{"compound": "Mg2CdZn3Te6", "space_group": "P3m1", "method": "PBEsol+D3", "electron effective mass [m_e]": 0.10}